Simulation summary

4H-SiC, Au_Si, in its lowest form at each charge
functional: HSE06
remark: not checked against measurements
lowest principal value of the elastic dipole (positive if it expands the crystal) (charge 0): 12.5 eV
middle principal value of the elastic dipole (positive if it expands the crystal) (charge 0): 12.5 eV
highest principal value of the elastic dipole (positive if it expands the crystal) (charge 0): 13.1 eV

Ni_2/MgO(100) (clean surface), lowest form found, unreacted with the surface
functional: r2SCAN+rVV10
remark: this method missed its lab check
binding energy per atom against isolated adatoms (positive if bound): 0.81 eV
energy to detach one atom as an isolated adatom: 1.62 eV
energy per atom relative to the bulk metal: 2.51 eV
binding energy per atom against free atoms (positive if bound): 2.34 eV

L21 Ru2NbAl
functional: r2SCAN + SOC
remark: not checked against measurements; it has a gap in HSE06, so may be no metal
electron-phonon coupling constant λ: 0.0402
transport electron-phonon coupling constant λ_tr: 0.0388
logarithmic average phonon energy ω_log: 22.2 meV

polar orthorhombic (Pca21) HfO2 with Yb on 12.5% of the cation sites and compensating vacancies on 3.12% of the O sites, stress-free, one quasi-random Hf28Yb4O62 cell, single domain, axis 1 the long one and 3 along the polarization as counted from fluorite
functional: r2SCAN+rVV10
clamped-ion piezoelectric constant e33: 0.50 C/m²
internal-strain part of the piezoelectric constant e33: -1.16 C/m²
clamped-ion elastic constant C33: 438 GPa

amorphous Al2O3 with 7.2 OH/nm², reaction O-[C4H12NSi]* + MoCl5 → O-MoCl4* + [C4H12NSi]Cl at a full inhibitor layer of bis(dimethylamino)dimethylsilane (bound by SiMe2(NMe2)2 + H* → SiC4H12N* + C2H7N; 1.8 per nm²), 1.11 nm² cell
functional: HSE06-D3(BJ)//r2SCAN+rVV10
remark: not checked against measurements; one patch of a glass that a learned potential made; other bonds change too; the slab has a lower form
reaction energy (from the separated reactants to the adsorbed products): -1.52 eV
reaction energy (from the separated reactants to the separated products): -1.03 eV

polar Pca2₁ phase of ZrO2 with 18.8 cat.% Bi and compensating vacancies on 4.69% of O sites, stress-free, one quasi-random Zr26Bi6O61 cell, single domain, axis 1 the long one and 3 along the polarization as counted from fluorite
functional: HSE06
remark: not checked against measurements; a more distorted form of the stress-free polar phase is lower
elastic constant C44: 64 GPa
elastic constant C55: 33 GPa
elastic constant C66: 76 GPa

amorphous In-Ga-Zn-O (In:Ga:Zn = 1:4:1), O atom (neighbours Ga at 1.98 Å (which has 5 O), In at 2.10 Å (5 O), Ga at 2.13 Å (4 O), In at 2.15 Å (6 O); 2.5 Å from the defect) at an O vacancy holding two H (charge +1; as H2; the missing O was bonded to 1 In and 2 Ga; nearest metals Ga at 2.1 Å, In at 2.5 Å, Ga at 2.6 Å, Ga at 2.9 Å and Ga at 3.4 Å)
functional: LAK on r2SCAN geometries
remark: a learned potential made the glass; this form is never the stable one in HSE06
net s spin on the atom (in its PAW sphere): 0.003 electrons
net p spin on the atom (in its PAW sphere): 0.032 electrons

Cl/Pt(111) with 7.5 Cl atoms nm⁻² adsorbed on the originally clean surface, reaction Cl(g) → Cl(surface), 0.80 nm² cell
functional: RPBE//r2SCAN+rVV10
remark: r2SCAN+rVV10 missed its lab check; r2SCAN+rVV10's magnetism here may be an artefact
mean reaction energy (from zero up to this coverage): -2.03 eV

Zr(NMe2)4 adsorbed on bare Cu(111), coverage 0.67 per nm², intact
functional: vdW-DF2
shortest bond from adsorbate N to surface Cu: 2.22 Å

gaseous YI2⁻, singlet, anion of: yttrium diiodide
functional: ωB97X-D3(BJ)
Y-I distance (center to ligand): 2.810 Å
I-Y-I angle: 180 degrees

Si, Fe_i
functional: DD-RSH-CAM
distance from the Fe atom to its nearest neighbour, Si (charge +2): 2.46 Å
distance from the Fe atom to its nearest neighbour, Si (charge +1): 2.42 Å
distance from the Fe atom to its nearest neighbour, Si (charge 0): 2.41 Å

the reaction SiCl3N(C(CH3)(NCH3))(CH3)* → Me-amd* + SiCl3* on Si-terminated CoSi2(111), Me-amd: N,N'-dimethylacetamidinate
functional: harmonic transition-state theory on RPBE//rev-vdW-DF2
remark: only an estimate, as no saddle converged
log10 of the backward rate constant in s⁻¹ (300 °C, per site at unit coverages): -5.1
log10 of the reaction probability per collision from the gas (300 °C): -22.6

gaseous IrH2F, name: fluorodihydridoiridium
functional: B2GP-PLYP-D3(BJ)//ωB97X-D3(BJ)
electronic energy of the triplet relative to the singlet: 0.34 eV

the gas-phase dissociation RuCp(allyl)(CO) → RuCp(CO) + allyl
functional: ωB97M-V//ωB97X-D3(BJ)
remark: not checked against measurements
bond dissociation energy at 0 K: 3.57 eV

gas-phase reaction SiH3Br → SiHBr + H2
functional: transition-state theory on r2SCAN-D4//PBE0-D3(BJ) with Lindemann falloff
remark: the same calculation in ωB97M-V missed its lab check on main-group rates
log10 of the rate constant in s⁻¹ (300 °C, in 100 Pa of N2): -9.3

fragmentation of adsorbed CH3NH2 into CH3 and NH2 adspecies on Al-terminated Al3Ti(110)
functional: rev-vdW-DF2
remark: this method missed its lab check
activation barrier from the adsorbed reactant: 1.94 eV
energy of the transition state relative to the gas-phase reactant: 0.90 eV